Within r2SCAN+rVV10, Mg-W co-doped wurtzite AlN with 12.5% Mg and 4.17% W on the cation sites (no applied stress, one quasirandom Al40Mg6W2N48 supercell, lowest-energy route found for polarity inversion of 48 f.u., path unconstrained) is found to have a volume per cation site (TS) of 21.95 Å^3, a lattice parameter ratio c/a of the transition-state structure of 1.599 and a calculated band gap (at the transition state) of 1.6 eV.

Within r2SCAN+rVV10, Sr-Ge co-doped wurtzite AlN with 4.17% Sr and 4.17% Ge on the cation sites (fully relaxed, one Al44Sr2Ge2N48 SQS, uniform switching through the layered hexagonal (P6_3/mmc) structure) is found to have a volume per cation site (TS) of 20.30 Å^3, a lattice parameter ratio c/a of the transition-state structure of 1.282 and a calculated band gap (at the transition state) of 2.8 eV.

Within r2SCAN+rVV10, polar orthorhombic (Pca21) ZrO2 with La on 6.25% of the cation sites and Nb on 6.25% of the cation sites (clamped to the polar phase's (001) plane at -2% biaxial strain, in its own lowest orientation, one quasi-random Zr28La2Nb2O64 cell) is found to have a unit-cell volume per cation site of 34.43 Å^3 and a σ_in-plane, mean (+ tensile, − compressive) of -1.1 GPa.

Within r2SCAN+rVV10, Lu-doped polar orthorhombic ZrO2 (Pca2₁) with Lu on 6.25% of cation sites and charge-compensating vacancies on 1.56% of O sites (ε = -2% (biaxial), (001) film, Zr30Lu2O63 SQS supercell, uniform P reversal, spacer and polar layers trading places) is found to have a volume per cation site (TS) of 33.21 Å^3 and a calculated band gap (at the transition state) of 4.0 eV.

Within r2SCAN+rVV10, antipolar orthorhombic Pbca ZrO2 with an erbium cation fraction of 6.25% and a compensating oxygen-vacancy concentration of 1.56% of O sites (epitaxially strained to the (111) plane of the polar phase at 0% biaxial strain, in its own lowest-energy orientation, single Zr30Er2O63 SQS) is found to have a unit-cell volume per cation site of 34.04 Å^3 and a σ_in-plane, mean (+ tensile, − compressive) of 0.5 GPa.

Within r2SCAN+rVV10, Zn-doped polar orthorhombic ZrO2 (Pca2₁) with Zn on 3.12% of cation sites and charge-compensating vacancies on 1.56% of O sites (ε = +2% (biaxial), (111) film, Zr31ZnO63 SQS supercell, uniform P reversal, spacer and polar layers trading places) is found to have a volume per cation site (TS) of 34.57 Å^3 and a calculated band gap (at the transition state) of 4.1 eV.

Within r2SCAN+rVV10, cation-anion co-doped Hf0.5Zr0.5O2 (La on 6.25% of metal sites, H on 3.12% of anion sites) in the antipolar orthorhombic Pbca phase (zero external stress, random alloy modelled by one Hf15Zr15La2O62H2 SQS) is found to have a unit-cell volume per cation site of 33.86 Å^3.

antipolar orthorhombic Pbca ZrO2 with a gallium cation fraction of 6.25% and a compensating oxygen-vacancy concentration of 1.56% of O sites (epitaxially strained to the (001) plane of the polar phase at -2% biaxial strain, in its own lowest-energy orientation, single Zr30Ga2O63 SQS) was studied in r2SCAN+rVV10, where its unit-cell volume per cation site equals 33.47 Å^3 and its σ_in-plane, mean (+ tensile, − compressive) equals 0.3 GPa.

Within r2SCAN+rVV10, Gd-doped polar orthorhombic HfO2 (Pca2₁) with Gd on 12.5% of cation sites and charge-compensating vacancies on 3.12% of O sites ((111) epitaxial film, +2% biaxial strain, alloy modeled by one Hf28Gd4O62 SQS, polarization reversal of 32 formula units along the lowest path found without constraints) (remark: 4f levels left out) is found to have a volume per cation site (TS) of 34.99 Å^3 and a calculated band gap (at the transition state) of 4.0 eV.

Within r2SCAN+rVV10, Gd-doped polar orthorhombic ZrO2 (Pca2₁) with Gd on 12.5% of cation sites and charge-compensating vacancies on 3.12% of O sites (epitaxially strained to the (111) plane of the polar phase at +2% biaxial strain, in its own lowest-energy orientation, single Zr28Gd4O62 SQS) (remark: the best-oriented polar phase is strongly distorted) is found to have a unit-cell volume per cation site of 35.65 Å^3 and a σ_in-plane, mean (+ tensile, − compressive) of 5.5 GPa.

Within r2SCAN+rVV10, polar orthorhombic (Pca21) HfO2 with Al on 12.5% of the cation sites and W on 6.25% of the cation sites (stress-free, one quasi-random Hf26Al4W2O64 cell, uniform polarization reversal through the tetragonal structure) (remark: the tetragonal structure is distorted) is found to have a volume per cation site (TS) of 33.08 Å^3 and a calculated band gap (at the transition state) of 3.0 eV.

Within r2SCAN+rVV10, Sr-doped polar orthorhombic ZrO2 (Pca2₁) with Sr on 6.25% of cation sites and charge-compensating vacancies on 3.12% of O sites ((001) epitaxial film, +2% biaxial strain, alloy modeled by one Zr30Sr2O62 SQS, polarization reversal of 32 formula units along the lowest path found without constraints) is found to have a volume per cation site (TS) of 35.31 Å^3 and a calculated band gap (at the transition state) of 4.0 eV.

Zn-Hf co-doped wurtzite Al0.75Sc0.25N with 2.08% Zn and 2.08% Hf on the cation sites (no applied stress, one quasirandom Al34Sc12HfZnN48 supercell, lowest-energy route found for polarity inversion of 48 f.u., path unconstrained) was studied in r2SCAN+rVV10, where its volume per cation site (TS) equals 22.93 Å^3, its lattice parameter ratio c/a of the transition-state structure equals 1.536 and its calculated band gap (at the transition state) equals 3.2 eV.

orthorhombic antipolar Hf0.5Zr0.5O2 (space group No. 61, Pbca) containing barium on 3.12% and tantalum on 6.25% of its cation sites (zero external stress, random alloy modelled by one Zr15Hf14Ta2BaO64 SQS) was studied in r2SCAN+rVV10, where its unit-cell volume per cation site equals 33.58 Å^3.

Within r2SCAN+rVV10, antipolar orthorhombic Pbca Hf0.5Zr0.5O2 with a barium cation fraction of 3.12% and a compensating oxygen-vacancy concentration of 1.56% of O sites (epitaxially strained to the (111) plane of the polar phase at -3% biaxial strain, in its own lowest-energy orientation, single Zr16Hf15BaO63 SQS) is found to have a unit-cell volume per cation site of 32.60 Å^3 and a σ_in-plane, mean (+ tensile, − compressive) of -11.2 GPa.

Within r2SCAN+rVV10, Ho-doped polar orthorhombic ZrO2 (Pca2₁) with Ho on 6.25% of cation sites and charge-compensating vacancies on 1.56% of O sites (zero external stress, random alloy modelled by one Zr30Ho2O63 SQS) is found to have a unit-cell volume per cation site of 34.25 Å^3 and an average anion off-centring along the polar direction, relative to the fluorite sites of 0.270 Å.

Er-doped polar orthorhombic Hf0.5Zr0.5O2 (Pca2₁) with Er on 6.25% of cation sites and charge-compensating vacancies on 1.56% of O sites ((111) epitaxial film, -2% biaxial strain, alloy modeled by one Hf15Zr15Er2O63 SQS, polarization reversal of 32 formula units along the lowest path found without constraints) was studied in r2SCAN+rVV10 (remark: 4f levels left out), where its volume per cation site (TS) equals 33.33 Å^3 and its calculated band gap (at the transition state) equals 3.7 eV.

Within r2SCAN+rVV10, wurtzite Al0.67Sc0.33N with Si on 8.33% of the cation sites and C on 8.33% of the anion sites (no applied stress, one quasirandom Al28Sc16Si4C4N44 supercell, lowest-energy route found for polarity inversion of 48 f.u., path unconstrained) is found to have a volume per cation site (TS) of 23.15 Å^3, a lattice parameter ratio c/a of the transition-state structure of 1.531 and a calculated band gap (at the transition state) of 2.5 eV.

Sc-doped polar orthorhombic Hf0.25Zr0.75O2 (Pca2₁) with Sc on 12.5% of cation sites and charge-compensating vacancies on 3.12% of O sites (zero stress, single Zr21Hf7Sc4O62 SQS, homogeneous polarization switching via Pbcm, O ions crossing the cation planes) was studied in r2SCAN+rVV10, where its volume per cation site (TS) equals 33.17 Å^3 and its calculated band gap (at the transition state) equals 3.5 eV.

Within r2SCAN+rVV10, polar orthorhombic (Pca21) ZrO2 with La on 6.25% of the cation sites and Ta on 6.25% of the cation sites ((001) film at -2% biaxial strain, one quasi-random Zr28La2Ta2O64 cell, uniform polarization reversal through the tetragonal structure) is found to have a volume per cation site (TS) of 33.60 Å^3 and a calculated band gap (at the transition state) of 4.2 eV.

Within r2SCAN+rVV10, Be-doped polar orthorhombic Hf0.5Zr0.5O2 (Pca2₁) with Be on 3.12% of cation sites and charge-compensating vacancies on 1.56% of O sites (ε = -2% (biaxial), (001) film, Zr16Hf15BeO63 SQS supercell, uniform P reversal, spacer and polar layers trading places) is found to have a volume per cation site (TS) of 32.54 Å^3 and a calculated band gap (at the transition state) of 4.5 eV.

ZrO2, orthorhombic Pbca, antipolar, V_O site fraction 1.56%, uncompensated (clamping: polar-phase (111) plane at 0% biaxial strain, orientation: lowest in energy for this phase, cell: Zr32O63) was studied in r2SCAN+rVV10, where its unit-cell volume per cation site equals 33.68 Å^3 and its σ_in-plane, mean (+ tensile, − compressive) equals 0.9 GPa.

Within r2SCAN+rVV10, Mg-doped zinc-blende ZnS (16.7% of cations replaced) (zero external stress, random alloy modelled by one Zn40Mg8S48 SQS) is found to have a unit-cell volume per cation site of 39.70 Å^3.